First-principles data

Q: What does r²SCAN give for GaBPAs [R3m] (+1.2% biaxial strain in the (0001) plane)?
A: The min. optical phonon freq. at Γ (imag. as negative) is 109.2 cm-1.